BaB₂O₄ in Pbcn, No. 60, compare: structure | BEEF-vdW | DFT formation energy E_form (BEEF-vdW) -2.726 eV per atom | Bayesian error estimate for the energy of formation (BEEF-vdW) 0.241 eV per atom | uncertainty in the energy above the trial's reported lower-energy polymorph 20 meV per atom | proportion of the ensemble in which it is energetically favoured over the lower-lying structure from its trial report 75 %
Co2GeSe in Pmc21, (110) surface | RPBE | E_ads(H) from RPBE -0.11 eV